First-principles data

MACE-MPA-0 (machine-learned potential) run on ordered Ge₀.₅Si₂Sn₀.₅C₂ [Imm2] finished: atomic volume = 13.1 Å³ per atom
MACE-MPA-0 (machine-learned potential) run on NiAgAsBr [R3m], external pressure of 1.5 GPa finished: atomic volume = 20.2 Å³ per atom